LAK on r2SCAN geometries run on amorphous In-Ga-Zn oxide (In:Ga:Zn = 2:1:1), In atom (bonded to 6 O at 2.08 to 2.42 Å), defect-free, quenched sample 2 (remark: such values missed their lab check, which had only other elements; a learned potential made the glass) finished: nuclear quadrupole interaction constant C_Q(¹¹⁵In) = 282 MHz
r²SCAN run on amorphous InGaZnO4 of low density (5.24 g/cm³), In atom (bonded to 5 O; 3.85 Å from the defect) at an O vacancy holding two H (charge +2; as one H on metal and a hydroxyl; the missing O was bonded to 2 In and 2 Zn; nearest metals Zn at 1.9 Å, Zn at 2.0 Å, In at 2.3 Å, In at 2.7 Å and Ga at 3.5 Å) (remark: such values missed their lab check, which had only other elements; a learned potential made the glass; the sign means little, as η is near 1) finished: nuclear quadrupole interaction constant C_Q(¹¹⁵In) = 242 MHz, asymmetry parameter η of the electric field gradient tensor = 0.91
LAK on r2SCAN geometries run on a-InGaZnO (In:Ga:Zn = 3:1:2), In atom (bonded to 5 O; to 6 O without the defect; 2.37 Å from the defect) at an O vacancy (charge 0; the missing O was bonded to 3 In and 1 Zn; nearest metals Zn at 1.5 Å, In at 2.0 Å, In at 2.4 Å, In at 2.7 Å and In at 3.4 Å) (remark: such values missed their lab check, which had only other elements; a learned potential made the glass; includes a lasting rearrangement of the glass) finished: nuclear quadrupole interaction constant C_Q(¹¹⁵In) = 339 MHz
r²SCAN run on a-In2O3, In atom (neighbours O at 2.02, 2.11, 2.16, 2.20 and 2.47 Å; nearest metal In at 3.12 Å; 2.2 Å from the defect) at an O vacancy (charge +2; the missing O was bonded to 4 In; nearest metals In at 2.2 Å, In at 2.5 Å, In at 2.9 Å, In at 3.0 Å and In at 3.6 Å) (remark: such values missed their lab check, which had only other elements; a learned potential made the glass) finished: nuclear quadrupole interaction constant C_Q(¹¹⁵In) = -352 MHz, asymmetry parameter η of the electric field gradient tensor = 0.58
LAK on r2SCAN geometries run on a-InGaZnO (In:Ga:Zn = 10:1:1), In atom (bonded to 5 O; to 6 O without the defect; 2.36 Å from the defect) at an O vacancy holding one H (charge +1; as H on metal; the missing O was bonded to 3 In; nearest metals In at 2.1 Å, In at 2.3 Å, In at 2.4 Å, In at 2.9 Å and Zn at 3.2 Å) (remark: such values missed their lab check, which had only other elements; a learned potential made the glass) finished: nuclear quadrupole interaction constant C_Q(¹¹⁵In) = -211 MHz
HSE06 on r2SCAN geometries run on a-InGaZnO (In:Ga:Zn = 1:1:2), In atom (bonded to 6 O; 3.83 Å from the defect) at an O vacancy holding one H (charge -1; as H on metal; the missing O was bonded to 1 Ga and 2 Zn; nearest metals Zn at 1.6 Å, Zn at 1.9 Å, Ga at 2.0 Å, Zn at 2.9 Å and Ga at 3.3 Å) (remark: such values missed their lab check, which had only other elements; a learned potential made the glass; it may ionize in a larger cell; metals trap two of the electrons, and in HSE06 such forms are almost never as stable as charge +1) finished: nuclear quadrupole interaction constant C_Q(¹¹⁵In) = -170 MHz
HSE06 on r2SCAN geometries run on amorphous InGaO_x (In/Ga = 1/1), In atom (bonded to 5 O; to 6 O without the defect; 2.38 Å from the defect) at an O vacancy holding one H (charge -1; as H on metal; the missing O was bonded to 2 In and 1 Ga; nearest metals Ga at 1.7 Å, In at 2.3 Å, In at 2.4 Å, Ga at 3.1 Å and In at 3.2 Å) (remark: such values missed their lab check, which had only other elements; a learned potential made the glass; metals trap two of the electrons, and in HSE06 such forms are almost never as stable as charge +1; the sign means little, as η is near 1) finished: nuclear quadrupole interaction constant C_Q(¹¹⁵In) = -275 MHz
r²SCAN run on a-InGaZnO (In:Ga:Zn = 3:1:1), In atom (bonded to 5 O at 2.07 to 2.16 Å), quenched sample no. 2, free of defects (remark: such values missed their lab check, which had only other elements; a learned potential made the glass) finished: nuclear quadrupole interaction constant C_Q(¹¹⁵In) = 302 MHz, asymmetry parameter η of the electric field gradient tensor = 0.35
r²SCAN run on amorphous In-Zn oxide (In:Zn = 1:2), In atom (bonded to 5 O; 3.27 Å from the defect) at an O vacancy (charge +2; the missing O was bonded to 3 In and 1 Zn; nearest metals In at 2.3 Å, Zn at 2.5 Å, In at 2.7 Å, In at 3.2 Å and In at 3.3 Å) (remark: such values missed their lab check, which had only other elements; a learned potential made the glass) finished: nuclear quadrupole interaction constant C_Q(¹¹⁵In) = 228 MHz, asymmetry parameter η of the electric field gradient tensor = 0.88
r2SCAN with semicore states run on a-InGaZnO (In:Ga:Zn = 2:2:1), In atom (bonded to 6 O at 2.10 to 2.50 Å), quenched sample no. 3, free of defects (remark: such values missed their lab check, which had only other elements; a learned potential made the glass) finished: nuclear quadrupole interaction constant C_Q(¹¹⁵In) = -270 MHz
r²SCAN run on amorphous InGaO_x (In/Ga = 3/1), In atom (bonded to 6 O; 3.78 Å from the defect) at an O vacancy holding one H (charge -1; as H on metal; the missing O was bonded to 3 In and 1 Ga; nearest metals In at 2.0 Å, Ga at 2.1 Å, In at 2.5 Å, In at 3.3 Å and In at 3.6 Å) (remark: such values missed their lab check, which had only other elements; a learned potential made the glass; it may ionize in a larger cell; metals trap two of the electrons, and in HSE06 such forms are almost never as stable as charge +1; includes a lasting rearrangement of the glass) finished: nuclear quadrupole interaction constant C_Q(¹¹⁵In) = 75 MHz, asymmetry parameter η of the electric field gradient tensor = 0.74
LAK on r2SCAN geometries run on a-InGaZnO (In:Ga:Zn = 1:1:4), In atom (bonded to 6 O; 3.29 Å from the defect) at interstitial H (charge -1; as H on metal; nearest metals In at 1.8 Å, Ga at 2.4 Å, Zn at 2.6 Å, Zn at 2.7 Å and Ga at 3.3 Å) (remark: such values missed their lab check, which had only other elements; a learned potential made the glass; usually not the lowest form at this charge) finished: nuclear quadrupole interaction constant C_Q(¹¹⁵In) = 200 MHz
HSE06 on r2SCAN geometries run on a-InGaZnO (In:Ga:Zn = 3:2:1), In atom (bonded to 5 O; 3.51 Å from the defect) at an O vacancy holding two H (charge +2; as one H on metal and a hydroxyl; the missing O was bonded to 2 In, 1 Ga and 1 Zn; nearest metals Ga at 1.9 Å, Zn at 2.4 Å, In at 2.7 Å, In at 3.0 Å and In at 3.7 Å) (remark: such values missed their lab check, which had only other elements; a learned potential made the glass) finished: nuclear quadrupole interaction constant C_Q(¹¹⁵In) = 208 MHz
LAK on r2SCAN geometries run on amorphous In-Ga-Zn oxide (In:Ga:Zn = 5:1:3), In atom (bonded to 6 O; 3.81 Å from the defect) at an O vacancy holding one H (charge -1; as H on metal; the missing O was bonded to 3 In and 1 Zn; nearest metals In at 1.7 Å, Zn at 2.1 Å, In at 2.5 Å, In at 2.6 Å and In at 3.4 Å) (remark: such values missed their lab check, which had only other elements; a learned potential made the glass; it may ionize in a larger cell; metals trap two of the electrons, and in HSE06 such forms are almost never as stable as charge +1) finished: nuclear quadrupole interaction constant C_Q(¹¹⁵In) = -103 MHz
HSE06 on r2SCAN geometries run on a-InGaZnO (In:Ga:Zn = 4:1:1), In atom (bonded to 5 O at 2.04 to 2.21 Å), quenched sample no. 4, free of defects (remark: such values missed their lab check, which had only other elements; a learned potential made the glass) finished: nuclear quadrupole interaction constant C_Q(¹¹⁵In) = -241 MHz
r²SCAN run on amorphous InZnO_x (In/Zn = 5/1), In atom (bonded to 5 O; 2.99 Å from the defect) at interstitial H (charge +1; as a hydroxyl; nearest metals In at 2.6 Å, In at 2.7 Å, In at 2.9 Å, In at 3.0 Å and In at 3.2 Å) (remark: such values missed their lab check, which had only other elements; a learned potential made the glass) finished: nuclear quadrupole interaction constant C_Q(¹¹⁵In) = 300 MHz, asymmetry parameter η of the electric field gradient tensor = 0.75
r²SCAN run on a-InGaZnO (In:Ga:Zn = 1:2:1), In atom (bonded to 5 O; 3.67 Å from the defect) at an O vacancy (charge +2; the missing O was bonded to 1 Ga and 3 Zn; nearest metals Zn at 2.2 Å, Zn at 2.4 Å, Ga at 2.7 Å, Zn at 2.9 Å and In at 3.5 Å) (remark: such values missed their lab check, which had only other elements; a learned potential made the glass) finished: nuclear quadrupole interaction constant C_Q(¹¹⁵In) = -134 MHz, asymmetry parameter η of the electric field gradient tensor = 0.65
HSE06 on r2SCAN geometries run on a-InGaZnO (In:Ga:Zn = 2:1:2), In atom (with a share of the trapped electrons; neighbours O at 2.16, 2.20, 2.25, 2.27 and 2.28 Å; nearest metal Ga at 2.98 Å; 1.94 Å from the defect) at an O vacancy (charge 0; the missing O was bonded to 2 In and 2 Zn; nearest metals Zn at 1.6 Å, Zn at 1.7 Å, In at 1.9 Å, In at 2.6 Å and Ga at 3.4 Å) (remark: such values missed their lab check, which had only other elements; a learned potential made the glass) finished: nuclear quadrupole interaction constant C_Q(¹¹⁵In) = -156 MHz, asymmetry parameter η of the electric field gradient tensor = 0.29
HSE06 on r2SCAN geometries run on amorphous In-Zn oxide (In:Zn = 2:1), In atom (bonded to 5 O; 3.99 Å from the defect) at interstitial H (charge -1; as a hydroxyl; nearest metals Zn at 2.2 Å, In at 2.6 Å, Zn at 2.9 Å, In at 3.1 Å and In at 3.1 Å) (remark: such values missed their lab check, which had only other elements; a learned potential made the glass; the structure isn't a minimum in HSE06; it may ionize in a larger cell; metals trap two of the electrons, and in HSE06 such forms are almost never as stable as charge +1; includes a lasting rearrangement of the glass) finished: nuclear quadrupole interaction constant C_Q(¹¹⁵In) = 196 MHz
r²SCAN run on a-InGaZnO (In:Ga:Zn = 4:2:3), In atom (bonded to 5 O; 3.93 Å from the defect) at an O vacancy holding two H (charge +2; as one H on metal and a hydroxyl; the missing O was bonded to 1 In, 1 Ga and 2 Zn; nearest metals Ga at 1.8 Å, Zn at 2.1 Å, In at 2.5 Å, Zn at 2.9 Å and Zn at 3.5 Å) (remark: such values missed their lab check, which had only other elements; a learned potential made the glass) finished: nuclear quadrupole interaction constant C_Q(¹¹⁵In) = 235 MHz, asymmetry parameter η of the electric field gradient tensor = 0.81
LAK on r2SCAN geometries run on amorphous InGaO_x (In/Ga = 1/2), In atom (bonded to 6 O; 2.95 Å from the defect) at interstitial H (charge +1; as a hydroxyl; nearest metals Ga at 2.4 Å, Ga at 2.5 Å, In at 2.6 Å, In at 2.9 Å and In at 3.1 Å) (remark: such values missed their lab check, which had only other elements; a learned potential made the glass) finished: nuclear quadrupole interaction constant C_Q(¹¹⁵In) = -133 MHz